Relaxed structures from a DFT study of C on Si's site next to a vacancy of O in SiO2 (P3221)

They can include metastable forms and reference structures, such as a clean host or a free molecule. Learned potentials proposed many of the starting structures, and made any amorphous part.

A periodic cell (CO95Si47, charge -3, net moment 1 μB), relaxed in HSE06:
143
Lattice="-12.2981 4.2602 0 -2.4596 -12.7805 0 7.3788 4.2602 10.8321" pbc="T T T"
Si -6.07 -10.552 0.03
Si -8.536 -6.261 0.011
Si -3.517 -6.31 0.002
Si -8.577 2.234 0.026
O -2.07 -6.235 0.593
O -12.039 -6.002 0.617
O -9.563 -1.768 0.587
O -7.097 2.433 0.626
O -7.102 -5.995 0.69
O -4.713 -1.716 0.654
O -12.029 2.401 0.702
O -4.657 -10.257 0.751
O -12.041 -2.618 0.892
O -4.619 -6.753 1.117
O -7.142 -2.608 1.08
O -2.246 -2.376 1.053
O -2.18 -10.987 1.178
O -9.583 -6.679 1.167
O -9.543 1.849 1.249
O -4.641 1.755 1.188
Si -6.041 -6.507 1.795
Si -11.046 -6.45 1.804
Si -8.57 -2.268 1.754
Si -3.67 -2.216 1.764
Si -6.101 2.003 1.82
Si -3.618 -10.774 1.866
Si -0.987 -6.499 1.942
Si -11.012 1.992 1.889
O -6.559 -7.89 2.443
O -1.791 -7.891 2.403
O -9.11 -3.617 2.436
O -4.18 -3.577 2.444
O -11.531 -7.836 2.476
O -1.353 -4.929 2.467
O -1.62 0.588 2.482
O -11.371 0.635 2.635
O -6.579 0.673 2.562
O -8.396 -1.11 2.839
O -11.023 -5.317 2.936
O -3.59 -1.09 2.91
O -6.054 3.216 2.893
O -5.949 -5.414 2.976
O 1.311 -1.053 2.956
O -3.542 -9.708 3.067
C 0.266 -6.361 3.482
Si -0.123 -4.574 3.484
Si -7.527 -8.495 3.579
Si -2.604 -8.501 3.619
Si -5.035 -4.259 3.631
Si -10.142 -4.113 3.585
Si -2.523 -0.124 3.613
Si -10.003 4.285 3.621
Si -7.522 -0.067 3.676
O -11.103 -2.916 4.034
O -8.396 -7.312 4.242
O -3.567 -7.413 4.314
O -6.016 -3.201 4.337
O -8.469 1.078 4.297
O 1.385 1.153 4.312
O -3.353 1.004 4.403
O -0.704 -3.563 4.634
O -1.576 -1.003 4.569
O -4.03 -4.874 4.729
O -9.251 -4.828 4.743
O -6.481 -0.671 4.746
O -4.155 3.533 4.68
O -9.07 3.587 4.736
O -1.629 -9.112 4.756
Si -3.555 -6.251 5.44
Si -8.591 -6.156 5.366
Si -8.556 2.216 5.418
Si -3.596 2.22 5.424
Si 1.319 2.311 5.437
Si -1.027 -2.238 5.459
Si -6.049 -2.046 5.482
O -8.997 -1.675 5.632
O -7.145 -5.87 6.03
O -4.505 -1.817 5.967
O -7.094 2.499 6.036
O -2.126 -6.063 6.098
O 2.761 2.494 6.102
O -2.196 2.576 6.13
O 0.319 -1.703 6.17
O -4.683 -6.667 6.531
O -4.646 1.741 6.544
O -7.082 6.02 6.521
O -2.106 -2.593 6.605
O 2.762 -2.5 6.608
O 0.284 1.841 6.58
O -6.846 -2.485 6.802
O 0.389 -6.906 6.904
Si -8.494 -2.176 6.996
Si -6.136 -6.435 7.162
Si -3.579 -2.313 7.181
Si -6.096 1.994 7.199
Si -1.168 2.008 7.235
Si 3.797 2.022 7.236
Si -1.058 -6.588 7.266
Si 1.326 -2.275 7.295
O -9.045 -3.553 7.739
O -1.624 0.548 7.748
O -4.219 4.946 7.755
O -1.904 -7.875 7.89
O -4.151 -3.649 7.869
O 0.744 -3.627 7.918
O -6.61 0.634 7.858
O 3.307 0.624 7.882
O 3.762 -5.378 8.281
O -3.506 -1.176 8.329
O -6.006 3.14 8.324
O -6.041 -5.393 8.385
O -1.215 -5.394 8.431
O 3.929 3.113 8.4
O 1.46 -1.162 8.453
O -1.157 3.027 8.475
Si 2.405 -8.451 8.924
Si -2.554 -0.035 8.936
Si -5.084 -4.269 9.025
Si -0.194 -4.33 9.032
Si -7.607 -0.023 8.96
Si -5.065 4.276 8.961
Si 2.409 -0.016 9.062
Si -0.259 4.24 9.063
O -3.445 1.163 9.503
O 3.776 -3.129 9.618
O -6.011 -3.168 9.726
O 1.439 1.129 9.652
O -5.995 5.378 9.664
O 1.474 -7.45 9.776
O -1.076 -3.168 9.75
O -1.237 5.303 9.78
O -4.063 3.641 10.046
O 5.875 3.663 10.037
O -6.668 -0.669 10.113
O -1.637 -0.641 10.118
O -4.138 -4.92 10.161
O 0.771 -4.944 10.18
O 3.351 -0.623 10.214
O 0.71 3.614 10.198
Si -3.613 2.234 10.707
Si -6.121 -1.992 10.817
Si 1.251 2.234 10.807
Si 6.231 2.283 10.778

A periodic cell (CO95Si47, charge -2), relaxed in HSE06:
143
Lattice="-12.2981 4.2602 0 -2.4596 -12.7805 0 7.3788 4.2602 10.8321" pbc="T T T"
Si -6.04 -10.553 0.037
Si -13.504 -6.259 0.004
Si -8.592 2.167 0.004
Si -1.179 -2.091 0.095
O -2.208 -6.102 0.452
O -12.042 -5.963 0.612
O -7.089 -6.041 0.624
O -4.737 -1.798 0.636
O -9.619 -1.737 0.694
O -7.15 2.392 0.682
O -4.627 -10.3 0.759
O -12.074 -2.657 0.936
O -12.078 2.214 0.872
O -9.578 -6.657 1.113
O -7.205 -2.535 1.121
O -9.594 1.577 1.121
O -2.156 -11.008 1.215
O -4.64 -6.768 1.156
O -2.297 -2.515 1.167
O -4.649 1.789 1.165
Si -1.177 -6.508 1.629
Si -6.093 -6.519 1.798
Si -11.023 -6.411 1.789
Si -3.733 -2.238 1.806
Si -6.098 2.004 1.835
Si -3.593 -10.774 1.897
Si -8.611 -2.211 1.865
Si -10.963 1.79 1.98
O -11.476 -7.831 2.415
O -1.733 -7.827 2.373
O -6.586 -7.893 2.472
O -0.992 -5.205 2.51
O -4.247 -3.575 2.524
O -9.184 -3.501 2.612
O -1.615 0.624 2.568
O -6.487 0.661 2.611
O -6.062 -5.389 2.943
O -10.989 -5.301 2.933
O 1.004 -3.749 2.876
O 1.502 -1.165 2.933
O -8.396 -1.026 2.906
O -3.649 -1.034 2.867
O -6.077 3.221 2.898
O -3.504 -9.63 3.024
Si -7.557 -8.503 3.607
Si -2.552 -8.452 3.601
Si -2.57 -0.124 3.632
Si -9.912 4.269 3.567
Si -5.179 -4.245 3.652
Si -10.226 -4.077 3.728
Si -7.478 -0.01 3.715
Si -0.032 -4.767 3.788
O 0.924 -7.356 4.175
O 1.452 1.146 4.23
O -3.508 -7.358 4.284
O -8.424 -7.326 4.274
O -6.147 -3.164 4.332
O -8.416 1.15 4.318
O -3.404 0.979 4.452
O -0.95 -3.663 4.606
O -1.656 -1.06 4.56
O -1.59 -9.11 4.712
C 0.169 -6.296 4.732
O -4.197 3.512 4.704
O -8.964 3.675 4.733
O -9.329 -4.875 4.831
O -4.235 -4.89 4.781
O -6.534 -0.649 4.853
Si -3.724 -6.263 5.441
Si -8.654 -6.196 5.414
Si -1.103 -2.308 5.423
Si -8.492 2.301 5.428
Si 1.35 2.287 5.364
Si -6.081 -2.053 5.518
Si -3.617 2.215 5.456
O -9.099 -1.976 5.698
O -4.516 -1.895 5.957
O 0.325 -1.836 6.012
O -7.228 -5.874 6.101
O -7.032 2.534 6.066
O 2.744 2.536 6.118
O -2.195 2.605 6.097
O 0.19 -6.404 6.16
O -2.419 -5.948 6.289
O -4.837 -6.837 6.456
O 0.278 1.773 6.451
O 2.806 -2.383 6.615
O -4.62 1.747 6.63
O -7.13 5.942 6.565
O -2.099 -2.571 6.669
O -6.828 -2.501 6.863
Si -1.12 -6.448 7.09
Si -8.48 -2.305 7.062
Si -6.211 -6.478 7.196
Si -3.59 -2.304 7.208
Si 1.321 -2.24 7.206
Si -6.091 1.977 7.248
Si -1.128 2.045 7.165
Si 3.759 2.018 7.259
O -1.521 -7.875 7.811
O -1.623 0.637 7.764
O -4.305 4.932 7.833
O -8.957 -3.659 7.895
O 0.861 -3.601 7.911
O -6.652 0.612 7.87
O 3.198 0.654 7.903
O -4.115 -3.624 7.966
O 3.728 -5.424 8.273
O -3.542 -1.095 8.283
O 1.281 -1.077 8.322
O -0.976 3.154 8.317
O -0.929 -5.455 8.357
O -5.997 -5.413 8.382
O -6.042 3.079 8.421
O 3.927 3.108 8.429
Si -2.55 -0.003 8.918
Si -0.052 4.315 8.947
Si -0.059 -4.296 9.026
Si -7.65 -0.067 8.955
Si 2.228 0.016 9.014
Si -5.126 4.244 9.036
Si 2.446 -8.538 9.054
Si -5.086 -4.28 9.07
O 3.692 -3.186 9.603
O -3.42 1.173 9.568
O -1.038 5.426 9.576
O -6.034 -3.178 9.746
O -1.054 -3.218 9.708
O 1.278 1.145 9.651
O 1.48 -7.448 9.762
O -6.068 5.324 9.752
O -1.611 -0.67 10.043
O -6.723 -0.679 10.141
O -4.11 3.628 10.123
O -4.202 -4.951 10.245
O 0.871 -4.912 10.191
O 3.125 -0.668 10.162
O 5.824 3.577 10.227
O 0.771 3.662 10.175
Si 3.683 -2.06 10.753
Si -1.154 -2.023 10.785
Si -3.617 2.232 10.763
Si 1.193 2.25 10.822

A periodic cell (CO95Si47, charge -1, net moment 1 μB), relaxed in HSE06:
143
Lattice="-12.2981 4.2602 0 -2.4596 -12.7805 0 7.3788 4.2602 10.8321" pbc="T T T"
Si -6.052 -1.994 0.011
Si -1.114 -2.008 0.001
Si -8.451 2.233 0.007
O -4.553 -10.457 0.329
C -12.884 -6.852 0.556
O -4.597 -1.702 0.62
O -2.282 -6.099 0.675
O -9.481 -1.669 0.657
O -6.996 2.445 0.654
O -11.965 2.506 0.676
O -10.026 -6.777 0.775
O -4.817 -6.697 1.048
O -7.426 -6.233 0.951
O -2.141 -2.516 1.127
O -12.017 -2.242 1.089
O -1.745 -11.285 1.213
Si -3.196 -10.419 1.243
O -7.052 -2.512 1.173
O -9.479 1.785 1.156
O -4.539 1.769 1.213
Si -11.369 -6.62 1.641
Si -1.156 -6.333 1.795
Si -8.515 -2.259 1.803
Si -3.543 -2.084 1.785
Si -10.921 2.038 1.821
Si -5.998 1.998 1.841
Si -6.159 -6.527 1.898
O -1.407 1.065 2.332
O -3.319 -9.292 2.427
O -9.127 -3.632 2.375
O -6.547 0.641 2.516
O -11.394 0.658 2.488
O -11.178 -5.271 2.576
O -4.144 -3.36 2.554
O -6.408 -7.895 2.713
O -11.37 -7.843 2.706
O -1.406 -7.612 2.712
O -3.289 -0.828 2.739
O -1.176 -5.081 2.806
O -5.981 -5.274 2.898
O -8.41 -1.167 2.984
O 1.507 -1.147 3.006
O -5.944 3.164 2.952
Si -10.185 -4.294 3.41
Si -2.326 0.323 3.386
Si -2.544 -8.422 3.502
Si -5.051 -4.163 3.6
Si -0.143 -4.14 3.589
Si -7.506 -0.01 3.639
Si -7.482 -8.548 3.726
Si -9.879 4.206 3.755
O -11.013 -3.123 4.151
O -0.991 -2.953 4.248
O -3.4 1.254 4.201
O -8.405 -7.368 4.291
O -3.581 -7.424 4.262
O -8.462 1.097 4.297
O -6.038 -3.15 4.364
O 1.418 1.003 4.422
O -1.782 -9.268 4.645
O -9.324 -5.007 4.579
O -4.047 -4.856 4.648
O -1.484 -0.417 4.59
O 0.677 -4.919 4.737
O -6.6 -0.629 4.812
O -8.936 3.554 4.9
O -4.311 3.547 4.99
Si 1.23 -6.301 5.348
Si -1.123 -1.782 5.347
Si -8.634 -6.216 5.381
Si -3.662 -6.243 5.361
Si 1.256 2.242 5.42
Si -6.136 -2.007 5.491
Si -8.532 2.128 5.539
Si -3.673 2.156 5.497
O -9.626 -1.794 6.027
O -2.225 -6.064 6.06
O -7.26 -5.76 6.114
O 0.274 -1.615 6.133
O 2.692 2.586 6.077
O -4.711 -1.72 6.156
O -2.266 2.522 6.195
O -7.141 2.153 6.337
O -2.21 -2.256 6.449
O 0.234 -6.819 6.51
O -4.767 -6.544 6.493
O -7.163 6 6.521
O 2.642 -2.596 6.581
O -7.175 -2.489 6.615
O -4.656 1.475 6.606
O 0.257 1.825 6.607
Si -1.2 -6.568 7.191
Si -6.17 -6.233 7.225
Si -8.635 -2.211 7.24
Si -3.604 -2.143 7.235
Si 3.698 1.992 7.19
Si 1.233 -2.255 7.258
Si -1.185 2.022 7.268
Si -6.026 1.765 7.449
O -1.702 -7.956 7.837
O 0.667 -3.646 7.83
O 3.146 0.602 7.792
O 3.141 -7.851 7.89
O -4.03 -3.532 7.931
O -1.631 0.614 7.889
O -4.184 5.143 7.851
O 3.764 -5.32 8.345
O -5.811 3.097 8.349
O -1.126 -5.456 8.355
O -5.995 -5.112 8.401
O -3.523 -1.066 8.425
O -6.445 0.518 8.405
O 3.839 3.037 8.399
O 1.371 -1.19 8.467
O -1.109 3.102 8.458
Si 2.263 -8.563 9.038
Si -0.193 -4.318 9.011
Si 2.291 0.008 9.024
Si -0.138 4.237 9.042
Si -4.984 4.322 8.975
Si -4.927 -4.117 9.141
Si -2.553 0.033 9.067
Si 4.616 -4.357 9.351
O 3.689 -3.029 9.591
O 1.207 -7.529 9.672
O -1.101 -3.171 9.67
O -3.461 1.176 9.738
O 1.368 1.157 9.672
O -5.972 5.35 9.717
O -1.052 5.388 9.676
O -5.557 -2.905 10.046
O 0.745 -4.974 10.139
O 5.731 3.61 10.146
O -3.93 3.748 10.054
O -3.996 -4.919 10.165
O -1.579 -0.622 10.172
O 3.263 -0.536 10.188
O 0.796 3.644 10.208
Si 1.304 -6.353 10.78
O 4.926 -5.036 10.76
Si -1.327 -2.074 10.824
Si 3.661 -1.978 10.8
Si -3.541 2.382 10.805

A periodic cell (CO95Si47), relaxed in HSE06:
143
Lattice="-12.2981 4.2602 0 -2.4596 -12.7805 0 7.3788 4.2602 10.8321" pbc="T T T"
Si -6.014 -2.085 0.033
Si -1.141 -2.023 0.006
Si -10.975 -1.922 0
Si -8.546 2.291 0.018
Si -3.511 -6.496 0.093
O -12.416 -5.83 0.455
O -4.707 -10.219 0.618
O -2.196 -10.906 0.74
O -9.52 -1.733 0.655
O -4.627 -1.624 0.703
O -12.001 2.475 0.689
O -7.121 2.608 0.697
O -7.335 -6.174 0.807
O -9.951 -6.655 0.937
O -2.279 -5.876 0.923
O -4.771 -6.81 1.039
O -2.176 -2.519 1.132
O -12.041 -2.341 1.133
O -4.687 1.756 1.111
O -7.071 -2.521 1.171
O -9.536 1.747 1.166
Si -3.552 -10.71 1.613
Si -11.37 -6.345 1.635
Si -6.155 -6.579 1.819
Si -8.528 -2.272 1.805
Si -3.597 -2.195 1.802
Si -10.974 1.994 1.838
Si -6.11 2.02 1.809
Si -1.135 -6.419 1.917
O -1.544 0.69 2.346
O -11.761 -7.697 2.429
O -9.085 -3.648 2.423
O -4.166 -3.567 2.412
O -6.648 0.631 2.421
O -1.568 -7.836 2.533
O -11.472 0.616 2.501
O -6.53 -7.952 2.575
O -11.167 -5.174 2.748
O -3.388 -9.639 2.802
O -5.992 -5.396 2.9
O -3.433 -1.072 2.938
O -8.455 -1.176 2.984
O 1.434 -1.166 3.011
O -5.995 3.094 3.002
O -1.008 -5.379 3.129
Si -10.113 -4.22 3.529
Si -2.5 0.101 3.52
Si -2.543 -8.537 3.602
Si -5.056 -4.267 3.554
Si -7.526 -0.023 3.607
Si -7.536 -8.556 3.68
Si -0.088 -4.202 3.706
Si -9.952 4.253 3.659
O -3.475 1.223 4.151
O -3.55 -7.476 4.286
O -8.482 -7.398 4.262
O -5.99 -3.167 4.26
O -10.867 -3 4.272
O -1.057 -3.047 4.263
O -8.459 1.083 4.3
O 1.383 0.996 4.464
O -4.071 -4.919 4.647
O -1.648 -9.223 4.749
O -9.269 -4.983 4.67
O -6.561 -0.652 4.735
O -1.616 -0.515 4.72
O -8.873 3.598 4.699
O 0.847 -4.78 4.888
O -4.251 3.594 4.907
Si -8.61 -6.257 5.389
Si -3.635 -6.283 5.376
Si -6.081 -2.035 5.399
Si -1.172 -1.906 5.394
Si -3.647 2.198 5.427
Si 1.339 -6.196 5.488
Si -8.508 2.199 5.462
Si 1.306 2.225 5.497
O -2.19 -6.064 6.043
O -7.171 -5.898 6.029
O -2.19 2.495 6.042
O -4.655 -1.763 6.084
O 0.263 -1.672 6.062
O 2.757 2.502 6.129
O -9.552 -1.689 6.244
O -7.117 2.188 6.286
O -4.702 -6.636 6.531
O -7.106 -2.548 6.528
O -2.19 -2.401 6.542
O 0.281 -6.747 6.574
O 2.675 -2.459 6.552
O -4.607 1.56 6.566
O -7.09 5.997 6.589
O 0.286 1.843 6.68
Si -1.182 -6.531 7.206
Si -6.146 -6.363 7.194
Si -3.625 -2.201 7.239
Si 1.231 -2.23 7.209
Si -1.203 2.063 7.234
Si -8.488 -2.291 7.304
Si 3.767 1.968 7.264
Si -5.99 1.789 7.385
O 0.692 -3.606 7.847
O -4.175 5.029 7.847
O -1.672 -7.916 7.861
O -9.06 -3.686 7.869
O -4.106 -3.564 7.944
O 3.259 0.571 7.875
O -1.699 0.685 7.882
O -1.155 -5.394 8.35
O -6.064 -5.22 8.343
O -6.294 0.45 8.276
O -3.556 -1.072 8.385
O 1.303 -1.126 8.378
O -5.851 3.055 8.382
O 3.853 3.061 8.445
O -1.206 3.221 8.354
O 4.088 -5.556 8.55
Si 2.319 -8.551 9.049
Si -0.236 -4.247 9.001
Si 2.427 -0.182 9.031
Si -2.614 0.052 9.039
Si -0.148 4.237 9.015
Si -5.02 4.289 8.998
Si -5.105 -4.14 9.076
Si -7.117 -0.438 9.392
O 1.375 -7.401 9.664
O -1.186 -3.133 9.666
O -6.007 -2.938 9.694
O -3.551 1.169 9.721
O -6.003 5.365 9.688
O -0.981 5.407 9.735
O 3.453 -1.13 9.836
O 1.658 0.885 9.949
O 0.79 3.428 10.041
O 0.712 -4.89 10.135
O -1.633 -0.582 10.147
O -4.02 3.723 10.134
O -4.229 -4.881 10.209
O 5.735 3.629 10.2
O 4.378 -3.643 10.311
C -6.218 -1.901 10.612
Si 1.242 -6.258 10.794
Si -1.331 -2.014 10.82

A periodic cell (CO95Si47, charge +2), relaxed in HSE06:
143
Lattice="-12.2981 4.2602 0 -2.4596 -12.7805 0 7.3788 4.2602 10.8321" pbc="T T T"
Si -6.071 -10.495 0.004
Si -6.035 -2.078 0.048
Si -10.984 -2.033 0.021
Si -1.112 -2.022 0.052
O -2.171 -6.24 0.398
O -4.582 -10.293 0.575
O -7.067 -6.046 0.634
O -12.025 -5.897 0.637
O -4.511 -1.953 0.649
O -9.511 -1.829 0.633
O -11.98 2.726 0.561
O -7.071 2.479 0.739
O -2.137 -11.016 1.138
O -4.613 -6.807 1.142
O -9.57 1.706 1.054
O -9.553 -6.663 1.152
O -12.004 -2.419 1.218
O -4.576 1.834 1.208
O -7.044 -2.466 1.253
O -1.935 -2.656 1.481
Si -1.234 -6.491 1.678
Si -10.968 2.129 1.693
Si -3.589 -10.738 1.766
Si -6.06 -6.531 1.797
Si -11.007 -6.404 1.783
Si -8.522 -2.171 1.849
Si -3.607 -2.268 1.923
Si -6.025 2.03 1.879
O 0.518 -3.434 2.236
O -11.505 -7.779 2.443
O -6.591 -7.876 2.492
O -1.659 -7.767 2.537
O -1.66 0.684 2.452
O -1.398 -5.156 2.606
O -4.004 -3.642 2.616
O -6.453 0.631 2.553
Si -1 -3.628 2.689
O -9.097 -3.434 2.681
O -3.522 -9.592 2.892
O -5.95 -5.379 2.925
O 1.463 -1.095 2.899
O -8.494 -0.956 2.893
O -3.513 -1.048 2.934
O -10.936 -5.27 2.954
O -5.996 3.159 3.024
Si -2.624 -8.479 3.616
Si -7.507 0.07 3.634
Si -2.609 0.119 3.618
Si -9.962 4.337 3.584
Si -7.528 -8.475 3.658
Si -5.053 -4.291 3.679
Si -9.989 -4.242 3.715
O -1.343 -2.994 4.094
O -5.997 -3.122 4.243
O -8.415 1.247 4.235
O 1.337 1.167 4.211
O -3.612 -7.395 4.277
O -8.479 -7.328 4.278
O -3.558 1.239 4.253
O 1.212 -7.494 4.601
O -1.702 -9.123 4.774
O -6.725 -0.672 4.835
O -1.702 -0.518 4.789
O -9.046 3.732 4.761
O -4.154 3.715 4.846
O -9.1 -4.874 4.879
O -4.169 -4.914 4.87
Si -1.248 -1.954 5.349
Si -6.151 -2.046 5.433
Si -8.534 2.349 5.405
Si 1.27 2.261 5.392
Si -8.545 -6.274 5.486
Si -3.638 -6.313 5.463
Si -3.638 2.32 5.459
C 1.392 -6.937 5.737
O 0.246 -1.878 5.919
O -2.125 -6.131 6.03
O 2.74 2.496 6.026
O -7.085 -6.017 6.109
O -9.733 -2.294 6.066
O -4.739 -1.772 6.139
O -7.104 2.591 6.098
O -2.186 2.557 6.112
O 0.422 -6.723 6.52
O -7.196 -2.666 6.509
O -2.234 -2.487 6.495
O 2.72 -2.453 6.511
O 0.275 1.737 6.543
O -4.657 1.774 6.585
O -7.102 6.02 6.639
O -4.612 -6.795 6.65
Si 1.252 -2.252 7.131
Si -1.13 -6.557 7.201
Si -3.653 -2.267 7.226
Si -6.112 2.015 7.23
Si -1.156 2.016 7.229
Si 3.706 1.983 7.213
Si -6.078 -6.526 7.267
Si -8.564 -2.478 7.292
O 0.78 -3.627 7.819
O -6.681 0.625 7.815
O -1.492 -7.958 7.873
O -4.103 -3.675 7.86
O 3.176 0.62 7.862
O -1.719 0.657 7.869
O -4.195 4.9 7.912
O 3.304 -8.047 8.101
O 3.741 -5.438 8.205
O -1.003 -5.419 8.307
O 1.259 -1.102 8.263
O -5.988 -5.412 8.428
O -3.533 -1.163 8.389
O -6.02 3.093 8.432
O -0.971 3.119 8.393
O 3.728 3.126 8.361
Si -7.626 -0.055 8.924
Si -5.014 -4.285 9.04
Si -0.123 -4.246 8.997
Si -2.613 -0.008 9.03
Si 2.234 -0.049 8.988
Si 0 4.217 9.042
Si 2.187 -8.605 9.141
Si -5.069 4.213 9.068
O 3.648 -3.258 9.569
O 1.305 -7.391 9.696
O -1.089 -3.15 9.671
O -5.935 -3.138 9.685
O -3.579 1.079 9.727
O 1.335 1.057 9.737
O -0.904 5.393 9.658
O -6.007 5.314 9.826
O -6.698 -0.688 10.079
O 3.181 -0.739 10.096
O -1.624 -0.619 10.147
O -4.058 -4.909 10.177
O 0.807 -4.873 10.151
O -4.087 3.611 10.188
O 0.921 3.586 10.212
O 5.382 3.463 10.401
Si 3.685 -2.132 10.717
Si -6.073 -1.984 10.799
Si -1.143 -2 10.81
Si -1.084 6.492 10.82

A periodic cell (CO95Si47, charge +1, net moment 1 μB), relaxed in HSE06:
143
Lattice="-12.2981 4.2602 0 -2.4596 -12.7805 0 7.3788 4.2602 10.8321" pbc="T T T"
Si -6.064 -10.504 0.007
Si -6.026 -2.078 0.032
Si -10.967 -2.046 0.013
Si -1.099 -2.01 0.028
O -2.171 -6.242 0.393
O -4.573 -10.3 0.578
O -7.064 -6.063 0.635
O -12.011 -5.881 0.649
O -9.498 -1.85 0.628
O -4.501 -1.947 0.635
O -11.97 2.733 0.552
O -7.06 2.478 0.731
O -2.122 -11.002 1.15
O -4.611 -6.823 1.136
O -9.555 -6.681 1.146
O -9.56 1.724 1.08
O -7.026 -2.486 1.233
O -12.005 -2.416 1.197
O -4.565 1.853 1.228
O -1.929 -2.642 1.463
Si -1.228 -6.49 1.672
Si -10.968 2.141 1.696
Si -3.578 -10.729 1.77
Si -6.052 -6.535 1.797
Si -10.992 -6.381 1.805
Si -8.506 -2.21 1.845
Si -3.598 -2.259 1.91
Si -6.022 2.042 1.883
O 0.52 -3.426 2.228
O -11.513 -7.763 2.448
O -6.585 -7.872 2.507
O -1.663 -7.762 2.53
O -1.639 0.69 2.461
O -1.401 -5.146 2.585
O -3.994 -3.627 2.613
O -6.451 0.644 2.553
Si -0.998 -3.623 2.677
O -9.049 -3.486 2.654
O -3.523 -9.579 2.892
O -5.92 -5.379 2.917
O 1.45 -1.081 2.9
O -8.469 -0.973 2.865
O -3.504 -1.034 2.916
O -10.908 -5.262 2.967
O -6.006 3.177 3.024
Si -2.616 -8.471 3.621
Si -7.505 0.056 3.624
Si -2.601 0.124 3.615
Si -9.963 4.344 3.585
Si -7.537 -8.461 3.668
Si -5.033 -4.29 3.682
Si -10.016 -4.168 3.748
O -1.349 -2.983 4.076
O -5.988 -3.134 4.248
O -8.418 1.233 4.225
O -3.55 1.246 4.247
O 1.326 1.155 4.227
O -3.599 -7.392 4.292
O -8.478 -7.312 4.287
O 1.248 -7.388 4.479
O -9.04 3.719 4.747
O -1.699 -9.133 4.768
O -6.704 -0.673 4.815
O -1.709 -0.52 4.792
O -4.135 -4.909 4.862
O -9.091 -4.842 4.882
O -4.165 3.712 4.852
Si -1.256 -1.961 5.344
Si -6.177 -2.058 5.438
Si -8.537 2.334 5.394
Si 1.272 2.261 5.399
Si -3.595 -6.302 5.478
Si -8.547 -6.232 5.481
Si -3.642 2.319 5.459
C 1.302 -6.605 5.586
O 0.235 -1.887 5.92
O -2.09 -6.131 6.037
O -9.745 -2.089 6.028
O 2.741 2.464 6.029
O -7.075 -6.007 6.102
O -4.76 -1.783 6.146
O -7.109 2.574 6.093
O -2.195 2.556 6.121
O -7.234 -2.652 6.498
O -2.25 -2.495 6.48
O 2.714 -2.454 6.5
O 0.267 1.748 6.549
O 0.432 -6.974 6.564
O -4.662 1.758 6.576
O -7.089 6.039 6.644
O -4.599 -6.77 6.652
Si 1.249 -2.261 7.127
Si -1.04 -6.608 7.168
Si -8.665 -2.435 7.199
Si -3.667 -2.279 7.219
Si -6.116 2.003 7.227
Si -1.163 2.012 7.237
Si 3.716 1.981 7.215
Si -6.071 -6.514 7.258
O 0.782 -3.624 7.829
O -6.679 0.618 7.818
O -1.553 -7.966 7.87
O -4.108 -3.686 7.859
O -1.721 0.639 7.856
O 3.206 0.596 7.851
O -4.182 4.903 7.898
O 3.239 -8.021 8.031
O 3.751 -5.464 8.227
O 1.262 -1.098 8.247
O -0.971 -5.461 8.301
O -5.994 -5.414 8.435
O -3.534 -1.177 8.384
O -6.007 3.092 8.417
O -0.998 3.095 8.421
O 3.712 3.088 8.393
Si -7.626 -0.082 8.921
Si -5.014 -4.29 9.046
Si -0.118 -4.282 8.989
Si 2.249 -0.055 8.972
Si -2.606 -0.029 9.024
Si -0.021 4.212 9.043
Si 2.178 -8.594 9.1
Si -5.049 4.208 9.054
O 3.657 -3.27 9.566
O 1.292 -7.418 9.727
O -1.086 -3.187 9.677
O -5.915 -3.139 9.707
O -3.566 1.059 9.725
O 1.358 1.062 9.714
O -0.938 5.364 9.689
O -5.982 5.302 9.828
O 3.177 -0.754 10.092
O -6.68 -0.683 10.084
O -1.611 -0.65 10.128
O -4.052 -4.92 10.174
O 0.825 -4.88 10.152
O -4.059 3.595 10.161
O 0.913 3.583 10.21
O 5.418 3.474 10.349
Si 3.688 -2.146 10.711
Si -6.055 -1.975 10.808
Si -1.14 -2.029 10.807
Si -1.082 6.486 10.827
